At the r²SCAN level, monoclinic Ag2Zn3Ga2 [C2/m, no. 12] shows a V/N of 16 Å3/atom.